First-principles data

* third intermediate in the aqueous cleavage of the Si-Si bond of SiHF2-SiH3 (a cluster model of silicon) by NH2O⁻, 3 further explicit waters, etchant at 1 mol/L, associative path; at this point: adduct: ωB97M-V/SMD//B3LYP-D4 Si-Si Wiberg bond order (bond to the leaving group) 0.78, intrinsic atomic orbital charge on the central Si 1.37 e, intrinsic atomic orbital charge on the leaving Si 0.19 e
* second transition state in the aqueous oxidation of the Si-Si bond of Si(OH)3-SiH2PH2 (a cluster model of phosphorus-doped silicon) by peracetic acid, 3 further explicit waters, etchant at 1 mol/L, multistep oxidation; at this point: H transfer: ωB97M-V/SMD//B3LYP-D4 Si-Si Wiberg bond order (bond to the leaving group) 0.83, intrinsic atomic orbital charge on the central Si 1.50 e, intrinsic atomic orbital charge on the leaving Si 0.29 e